First-principles data

Formula; Symmetry; System; Method; Remark; Result
TaH2; Fm-3m; r2SCAN structure; r2SCAN + Boltzmann transport with a constant relaxation time; this method missed its lab check on Hall coefficients for a constant mean free path; 295 K ordinary Hall coeff. (low field, − for electrons, + for holes) -1.63 ×10⁻¹⁰ m³/C
β-N4Si3; -; magnesium atom occupying a silicon lattice site, charge 0, spin 1, about Cs symmetry, nucleus: N with 2 Si at 1.73 Å and 1 Mg at 2.02 Å, 3.09 Å from the atom with the most spin; HSE06; -; "¹⁴N A-tensor eigenvalue of smallest magnitude -6.19 MHz; principal component of A(¹⁴N) with the second-largest magnitude -6.40 MHz; A(¹⁴N) principal value (largest in magnitude) 44.2 MHz; core-polarization contribution to the ¹⁴N isotropic hyperfine coupling constant -16.6 MHz"
Si46N32C26H28 model of a-SiCN:H at 21 at% H; -; reaction Si-C + HF → Si-F + H-C of one molecule with one Si-C bond, local environment of one typical 1.91 Å bond: 2 N and 2 C around the attacked Si, 4 Si around the leaving C, whose remaining bonds make 98°, 118° and 137° with that bond; transition-state theory on r2SCAN+rVV10; "not checked against measurements; the glass is a bond-switching model; no tunnelling or back reaction"; "common logarithm of the preexponential factor A in s⁻¹ (T = 25 °C, zero-point contribution included) 13.8; common logarithm of the preexponential factor A in s⁻¹ (T = 400 °C, zero-point contribution included) 13.1; common logarithm of the preexponential factor A in s⁻¹ (T = 900 °C, zero-point contribution included) 12.8"
a-InGaZnO (In:Ga:Zn = 3:1:2); -; "O atom (bonded to 2 In and 1 Ga; 3.76 Å from the defect) at interstitial H (charge -1; as a hydroxyl; nearest metals In at 2.6 Å, In at 2.7 Å, In at 3.0 Å, In at 3.0 Å and In at 3.1 Å)"; r²SCAN; "not checked against measurements; a learned potential made the glass; the structure isn't a minimum in HSE06; it may ionize in a larger cell; metals trap two of the electrons, and in HSE06 such forms are almost never as stable as charge +1; includes a lasting rearrangement of the glass; without the cell's charged background, about 0.2 eV higher per unit of positive charge; with the core hole its sign may differ"; "initial-state contribution to the O 1s binding energy shift from the average over O atoms in the defect-free film -0.12 eV; initial-state O 1s core-level binding energy shift relative to the same atom in the defect-free structure -0.27 eV"
InP (F-43m) with Si on 3.7% of the In sites (7.3×10²⁰ cm⁻³); -; periodic array of neutral dopants, at the undoped r2SCAN+rVV10 lattice, no spin-orbit coupling; r²SCAN; not checked against measurements; "Fermi energy measured from the bottom of the conduction band for rigid filling of the undoped host bands with as many electrons 0.949 eV; N(E_F) of the undoped host with rigid bands filled to the same electron concentration 4.5e+21 per eV per cm³"
isolated neutral Xe–Hf diatomic system; -; lowest electronic state found, head-on collision, vs. center-of-mass energy; scalar-relativistic r2SCAN; not checked against measurements; "minimum interatomic separation R_min in a collision at 300 eV 1.006 Å; minimum interatomic separation R_min in a collision at 1000 eV 0.747 Å; minimum interatomic separation R_min in a collision at 3000 eV 0.551 Å"
beta-Ga2O3; -; boron atom occupying a gallium lattice site, direction-averaged, B replacing tetrahedral Ga at 1 × 10²⁰ cm⁻³, relaxed off-site geometry, charge state 0; HSE06 (partly with r2SCAN force constants) + T-matrix and Boltzmann transport; "the same calculation in r2SCAN missed its lab check; probably a little high, from the phonon mesh"; "lattice thermal conductivity reduction at 300 K 13 %; 300 K thermal resistivity rise due to defects 9.3 m K/kW"
bare Cu(111); -; "reaction C4H9S* + H2 → BuSH + H* at a full inhibitor layer of butanethiol (bound by BuSH → C4H9S* + ½ H2; 6.1 per nm²), 1.48 nm² cell"; r2SCAN+rVV10; "this method missed its lab check on layers' densities and losses; a higher saddle may lie on the way"; "TS energy relative to separated reactants 1.17 eV; largest barrier from a minimum on the path itself 0.84 eV"
hydrogen interstitial defect in amorphous In-Ga-Zn oxide of metal composition In:Ga:Zn = 2:1:1; -; q = +1, H attached to an O that binds In at 2.08 Å and 2.09 Å, with the second-nearest O 1.72 Å from H; r²SCAN; "a learned potential made the glass; this method's wavenumbers just missed their lab check"; "harmonic O–H bond-stretching wavenumber 3074 1/cm; O–H bond length 0.997 Å; q_Bader(H) 0.64 e"
gaseous MoF5I; -; -; PBE0-D3(BJ); -; "magnitude of the dipole moment 2.18 D; highest occupied molecular orbital eigenvalue, ε_HOMO -8.92 eV; calculated frontier orbital energy gap 3.35 eV; zero-point vibrational correction 32.8 kJ/mol; standard-state entropy at 298 K 395 J/(mol K); strongest infrared absorption peak, harmonic wavenumber 725 1/cm"
gaseous Zr(NMe2)2; -; name: bis(dimethylamido)zirconium; B2GP-PLYP-D3(BJ)//ωB97X-D3(BJ); "not checked against measurements; a ground state's spin is unsure; spin-contaminated"; "electron affinity at the fixed neutral geometry 0.17 eV; adiabatic electron affinity E_ea 0.32 eV"
Cu2O; Pn-3m; palladium atom occupying a copper lattice site; HSE06; "spin-orbit coupling matters here, and is left out; less sure for a partly filled d or f shell"; "charge-state transition level (1+/0) referenced to the VBM 0.15 eV; charge-state transition level (1+/0) under the CBM 1.88 eV; charge-state transition level (0/1−) referenced to the VBM 1.26 eV; charge-state transition level (0/1−) under the CBM 0.77 eV"
bare (0001) surface of α-Al2O3; -; "I atom (in I3Si; bonded to Si, and to Al of the surface; one of 2 alike) of reacted SiI4 (split into I3Si (on Al and O) and I (on Al)), θ = 0.73 nm⁻²"; PBEsol ΔSCF on r2SCAN+rVV10 geometries; "its lab check passed, but had no case like this; other products may be lower"; I 3d5/2 BE (vs. E_vac of the adsorbate-free surface, one-point calibration to experiment) 625.94 eV
bare Ru(0001) slab; -; "reaction RuO4 → RuO4* (between the inhibitors) at a full inhibitor layer of CF3COOH (bound by CF3COOH → C2O2F3* + ½ H2; 6.3 per nm²), 1.57 nm² supercell, gas pressure 10 Pa"; transition-state theory on optB88-vdW//r2SCAN+rVV10; "not checked against measurements; from a constrained structure, not a true saddle; the inhibitors move aside, over an unknown barrier; the top may be a constrained point on the way into the layer; with estimated vibrations"; "base-10 logarithm of the per-site net rate in s⁻¹ at 150 °C, assuming no competing reactions -32.7; base-10 logarithm of the per-site net rate in s⁻¹ at 250 °C, assuming no competing reactions -26.3; base-10 logarithm of the per-site net rate in s⁻¹ at 350 °C, assuming no competing reactions -22.0"
near-interfacial V_O in an amorphous Al2O3/SiO2 bilayer, both layers amorphous; -; 1.2 Å into the a-Al2O3 layer from interface 2, bonded to 2 Al, E_F at E_V(a-Al2O3), reference: O2 molecules; HISS; "one site in one model; includes a wider rearrangement of the stack; not converged with the cell's size; a lower structure may be missing; not checked against measurements"; E_f (q = +2) -0.69 eV
perovskite CaTiO3 supercell of 8 formula units with 2 Ti replaced by Sc and 1 O removed; -; minimum-energy configuration among those sampled, fully optimized, P1 symmetry, a ≤ b ≤ c in pseudocubic notation; PBEsol; the same calculation in PBEsol on the r2SCAN+rVV10 structure missed its lab check; "optical dielectric constant along the a axis 5.33; bb component of the electronic dielectric tensor 5.34; cc component of the high-frequency dielectric tensor ε_∞ 5.08"
4H-CSi; P63mc; complex of a boron atom occupying a carbon lattice site and a carbon interstitial, 4H, C(k) site, q = 0, S = 1/2, approx. Cs symmetry; PBEsol on HSE06 geometries; this charge is never the stable one; "net unpaired spin on all boron atoms combined 0.08 electrons; net unpaired spin on all carbon atoms combined 0.58 electrons; net unpaired spin on all silicon atoms combined 0.33 electrons"
Ir; Fm-3m; H atoms randomly occupying interstitial sites, defect-to-lattice-site ratio 2.9:100; PBEsol; -; "closest H···H contact 2.67 Å; shortest H–Ir distance 1.88 Å; closest Ir···Ir contact 2.66 Å"
gaseous SnEt4⁺; -; doublet, cation of: tetraethyltin; ωB97X-D3(BJ); -; "shortest central atom–ligand distance d(Sn–C) 2.119 Å; longest Sn–C distance from the central atom to a ligand 2.483 Å; smallest angle subtended at tin by two bonded carbon atoms 96 degrees; widest C–Sn–C angle 119 degrees"
CH3N(CH3)CH2CHN(CH2)CH3 adsorbate on the Al/Co-terminated CoAl(110) facet; -; -; rev-vdW-DF2; -; "Bader net charge Q_ads -0.93 e; work-function difference between the surface with and without the adsorbate, one adsorbate per 0.91 nm² -1.54 eV; harmonic ν_max of the adsorbate 3020 1/cm"
wurtzite AlN co-doped with Ca (25% of cation sites) and Hf (25% of cation sites); -; fully relaxed, single Al24Ca12Hf12N48 SQS; r²SCAN; -; v_L along c at constant D 6.22 km/s
TiSi2; Fddd; cleavage on the (100) plane, C54 structure, axes b < a < c, cut between atomic planes 0.62 Å apart, with Si outermost on both sides; r²SCAN; r2SCAN probably overstates the clean faces' magnetism; "unrelaxed E_sep (opening δ = 0.15 Å) 0.105 J/m^2; unrelaxed E_sep (opening δ = 0.3 Å) 0.361 J/m^2; unrelaxed E_sep (opening δ = 0.45 Å) 0.700 J/m^2; unrelaxed E_sep (opening δ = 0.6 Å) 1.079 J/m^2; unrelaxed E_sep (opening δ = 0.71 Å) 1.367 J/m^2; unrelaxed E_sep (opening δ = 0.8 Å) 1.603 J/m^2"
gas-phase reaction TiF4 + H2 → TiHF3 + HF; -; -; PBE0-D3(BJ); "not checked against measurements; the saddle lies below the separated products"; "single-step enthalpy barrier at 298 K from separated reactants 170.1 kJ/mol; activation entropy at 298 K and 1 bar for a single step, relative to separated reactants -99 J/(mol K)"
Co_2 on TiN(111) with the next N plane completely substituted by F; -; most stable cluster geometry obtained, surface reaction not included; RPBE; "the same calculation in r2SCAN+rVV10 missed its lab check; rests on an intact structure that is metastable against reacting with the surface; a cluster changed between flat and heaped in this method; an idealized termination"; "E_b = [n E_adatom/slab − E_cluster/slab − (n − 1) E_slab]/n 0.51 eV; energy to remove one atom from the cluster as an isolated adatom 1.02 eV; energy per metal atom referenced to the bulk phase of the metal 3.08 eV; per-atom atomisation energy of the adsorbed cluster into gas-phase atoms, leaving the clean slab 1.27 eV"
amorphous Ga-Zn oxide (Ga:Zn = 2:1); -; "Ga atom (with a share of the trapped electrons; neighbours O at 1.94, 1.94 and 2.23 Å; H at 1.76 Å; nearest metal Ga at 2.50 Å; 1.74 Å from the defect) at an O vacancy holding one H (charge -1; as H on metal; the missing O was bonded to 2 Ga and 2 Zn; nearest metals Ga at 1.1 Å, Ga at 1.7 Å, Zn at 2.5 Å, Ga at 3.2 Å and Zn at 3.4 Å)"; r²SCAN; "such values missed their lab check; a learned potential made the glass; metals trap two of the electrons, and in HSE06 such forms are almost never as stable as charge +1; includes a lasting rearrangement of the glass; the sign means little, as η is near 1"; "C_Q(⁷¹Ga) -17.5 MHz; electric field gradient asymmetry parameter 0.91"
rhombohedral LaAlO3; R-3c; Cu migration by the interstitial mechanism, path: the lowest for long-range travel, charge +2; HSE06; "rough, as the host's stress is far from linear; depends on the cell's size; not checked against measurements"; migration volume (positive if pressure raises the barrier) 4.4 Å³
Al(111) (clean surface); -; "surface Al atom (bonded to 9 Al, and to Mo of the adsorbate; 0.1 Å below the adsorbate-free surface's top heavy atom) beside the adsorbed product of the step MoO2Cl2 → MoO2Cl* + Cl*, θ = 0.91 nm⁻²"; r2SCAN ΔSCF on r2SCAN+rVV10 geometries; "its lab check passed, but had no case like this; not fully relaxed in its magnetic state; the product may have lower forms"; "E_B(Al 2p3/2) (E_F = 0, calibrated to one experimental line) 72.32 eV; Al 2p3/2 binding energy shift relative to the substrate peak -0.33 eV; Al 2p3/2 core-level shift excluding final-state screening, relative to the same line of the substrate -0.41 eV; final-state (screening) contribution to the Al 2p3/2 binding energy shift from the substrate line 0.08 eV"
polar orthorhombic (Pca21) ZrO2 with Gd on 12.5% of the cation sites, Ge on 6.25% of the cation sites and compensating vacancies on 3.12% of the O sites; -; stress-free, one quasi-random Zr26Gd4Ge2O62 cell, single domain, axis 1 the long one and 3 along the polarization as counted from fluorite; r²SCAN; "not checked against measurements; the polar phase is strongly distorted"; "elastic constant C44 58 GPa; elastic constant C55 56 GPa; elastic constant C66 80 GPa"
gaseous BF2I; -; name: difluoroiodoborane; r2SCAN-D4//ωB97X-D3(BJ); -; adiabatic ionization energy 10.13 eV
gaseous GeMe3(NMe2); -; name: (dimethylamino)trimethylgermane; ωB97X-D3(BJ); -; "q_Hirshfeld(Ge) 0.44 e; Hirshfeld charge on each CH3 ligand -0.09 e; Hirshfeld charge of the dimethylamido group -0.16 e"
AlTi; P4/mmm; shear displacement of 1/2[1-10] across the (111) slip plane, biaxially stretched by 2% in the plane; LDA on r2SCAN geometries; "not checked against measurements; the true top may lie between two points"; unstable stacking-fault energy, also relaxed sideways 501 mJ/m²
α-cristobalite SiO2(101) with 4.9 single silanols per nm²; -; reaction O-H* + BMe3 → O-BMe2* + CH4 (first ligand exchange), 1.63 nm² cell; RPBE//r2SCAN+rVV10; not checked against measurements; "initial-state adsorption energy ΔE_ads (negative if energetically favourable) 0.24 eV; reaction energy with reactants and products at infinite separation -1.17 eV; ΔE (separated reactants → adsorbed products, before desorption) -1.03 eV; volatile by-product desorption energy -0.15 eV"